First-principles data

We ran HSE06-D3(BJ)//r2SCAN+rVV10 on the reaction In* + 3 F* + 3 Zn(C2H5)2(g) → In vacancy + In(C2H5)3(g) + 3 ZnF(C2H5)(g) at a top In atom (originally bonded to 3 O and 3 F) on fluorinated bixbyite In2O3(111) with 3.4 F/nm² (1.78 nm² surface cell) (remark: r2SCAN+rVV10 missed its lab check on which materials etch) and found that its overall reaction energy per atom removed is 5.05 eV. We ran HSE06-D3(BJ)//r2SCAN+rVV10 on the reaction Ga* + 3 F* + 2 Al(CH3)3(g) → Ga vacancy + GaF(CH3)2(g) + 2 AlF(CH3)2(g) at a top Ga atom (originally bonded to 5 F) on amorphous form of GaF3 (1.39 nm² surface cell) (remark: r2SCAN+rVV10 missed its lab check on which materials etch; one site of one small amorphous model) and found that its overall reaction energy per atom removed is 0.12 eV. We ran RPBE//r2SCAN+rVV10 on the etch reaction LaCl3(s) + 3 CH4(g) → La(CH3)3(g) + 3 HCl(g) of LaCl3(s) (P63/m) (remark: only r2SCAN+rVV10 has a lab check's verdict) and found that its overall reaction energy per atom removed is 9.55 eV. When the reaction Hf* + 4 F* + 4 Hhfac(g) → Hf(hfac)4(g) + 4 HF(g) at the added Hf atom (originally bonded to 6 F) on HfF4(100) with one added HfF4 unit (1.52 nm² cell) is calculated with HSE06-D3(BJ)//r2SCAN+rVV10 (remark: r2SCAN+rVV10 missed its lab check on which materials etch), the overall reaction energy per atom removed is 1.16 eV. When the reaction Al* + 3 F* + 3 Ga(NMe2)3(g) → Al vacancy + Al(NMe2)3(g) + 3 GaF(NMe2)2(g) at a top Al atom (originally bonded to 5 F) on amorphous form of AlF3 (1.39 nm² surface cell) is calculated with HSE06-D3(BJ)//r2SCAN+rVV10 (remark: r2SCAN+rVV10 missed its lab check on which materials etch; one site of one small amorphous model), the overall reaction energy per atom removed is 4.86 eV. We ran rev-vdW-DF2//r2SCAN+rVV10 on the reaction Cu* + Hhfac(g) + PMe3(g) → Cu(hfac)(PMe3)(g) + 0.5 H2(g) at the added Cu atom (originally bonded to 3 Cu) on Cu(111) with one atom added on the surface (1.37 nm² surface cell) (remark: not checked against measurements) and found that its overall reaction energy per atom removed is -0.89 eV. When the etch reaction NiCl2(s) + CF3COOH(g) → NiCl(CF3COO)(g) + HCl(g) of NiCl2(s) (R-3m) is calculated with HSE06-D3(BJ)//r2SCAN+rVV10 (remark: only r2SCAN+rVV10 has a lab check's verdict), the overall reaction energy per atom removed is 2.85 eV. When the reaction Ni* + 2 HCOOH(g) → Ni vacancy holding 2 H + Ni(HCOO)2(g) at a top Ni atom (originally bonded to 5 O) on bare (100) facet of NiO (1.38 nm² surface cell) is calculated with r2SCAN+rVV10 (remark: this method missed its lab check on which materials etch; another spin state is close in energy), the overall reaction energy per atom removed is 1.03 eV. When the reaction Hf* + 4 Cl* + HBr(g) → Hf vacancy + HfCl3Br(g) + HCl(g) at a top Hf atom (originally bonded to 4 O and 3 Cl) on m-HfO2(-111) chlorinated to 9.2 Cl per nm² (1.31 nm² surface cell) is calculated with rev-vdW-DF2//r2SCAN+rVV10 (remark: r2SCAN+rVV10 missed its lab check on which materials etch; includes the strain of a crowded layer; may include a rearrangement of the surface), the overall reaction energy per atom removed is 0.79 eV. When the reaction Ga* + 3 F* + 2 Al(CH3)3(g) → Ga vacancy + GaF(CH3)2(g) + 2 AlF(CH3)2(g) at a top Ga atom (originally bonded to 3 F and 2 O) on β-Ga2O3(010) slab with a fluorinated surface holding 11.6 F per nm² (1.37 nm² surface cell) is calculated with HSE06-D3(BJ)//r2SCAN+rVV10 (remark: r2SCAN+rVV10 missed its lab check on which materials etch; the surface is metastable, as it has a lower form), the overall reaction energy per atom removed is 1.69 eV. When the reaction In* + 3 F* + 3 CH4(g) → In vacancy + In(CH3)3(g) + 3 HF(g) at a top In atom (originally bonded to 6 F) on (01-12) InF3 surface (1.17 nm² surface cell) is calculated with HSE06-D3(BJ)//r2SCAN+rVV10 (remark: r2SCAN+rVV10 missed its lab check on which materials etch), the overall reaction energy per atom removed is 7.16 eV. We ran rev-vdW-DF2//r2SCAN+rVV10 on the reaction Hf* + 4 F* + SiH4(g) → Hf vacancy + HfHF3(g) + SiH3F(g) at a top Hf atom (originally bonded to 6 F) on amorphous HfF4 (1.39 nm² cell) (remark: r2SCAN+rVV10 missed its lab check on which materials etch; one site of one small amorphous model) and found that its overall reaction energy per atom removed is 3.21 eV.